{"compound": "C13H16FNO", "space_group": "P21, No. 4", "method": "r2SCAN with spin–orbit coupling", "valence-band spin-splitting energy [meV]": 0.00, "conduction-band spin splitting [meV]": 0.00}
{"compound": "C13H11CdCl2NO5", "space_group": "P21, No. 4", "method": "r2SCAN with spin–orbit coupling", "valence-band spin-splitting energy [meV]": 3, "conduction-band spin splitting [meV]": 0.00}
{"compound": "ZnSiO3", "space_group": "Ibam", "method": "r2SCAN with spin–orbit coupling", "valence-band spin-splitting energy [meV]": 0.00, "linear spin-splitting coefficient for holes [eV Å]": 0.00, "conduction-band spin splitting [meV]": 0.00, "spin-splitting parameter α of the conduction band [eV Å]": 0.00}
{"compound": "Ba2Zn(BO3)2", "space_group": "R-3m, No. 166", "method": "r2SCAN with spin–orbit coupling", "valence-band spin-splitting energy [meV]": 0.00, "linear spin-splitting coefficient for holes [eV Å]": 0.00, "conduction-band spin splitting [meV]": 0.00, "spin-splitting parameter α of the conduction band [eV Å]": 0.00}
{"compound": "C4H32Ca3O26P2", "space_group": "P-1, No. 2", "method": "r2SCAN with spin–orbit coupling", "valence-band spin-splitting energy [meV]": 0.00, "linear spin-splitting coefficient for holes [eV Å]": 0.00, "conduction-band spin splitting [meV]": 0.00, "spin-splitting parameter α of the conduction band [eV Å]": 0.00}
{"compound": "RbAlBr4", "space_group": "Pnma, No. 62", "method": "r2SCAN with spin–orbit coupling", "valence-band spin-splitting energy [meV]": 0.00, "linear spin-splitting coefficient for holes [eV Å]": 0.00, "conduction-band spin splitting [meV]": 0.00, "spin-splitting parameter α of the conduction band [eV Å]": 0.00}
{"compound": "Sr4N2IF", "space_group": "R-3m, No. 166", "method": "r2SCAN with spin–orbit coupling", "valence-band spin-splitting energy [meV]": 0.00, "linear spin-splitting coefficient for holes [eV Å]": 0.00, "conduction-band spin splitting [meV]": 0.00, "spin-splitting parameter α of the conduction band [eV Å]": 0.00}
{"compound": "Cu5ScS4", "space_group": "Immm", "method": "r2SCAN with spin–orbit coupling", "valence-band spin-splitting energy [meV]": 0.00, "linear spin-splitting coefficient for holes [eV Å]": 0.00, "conduction-band spin splitting [meV]": 0.00, "spin-splitting parameter α of the conduction band [eV Å]": 0.00}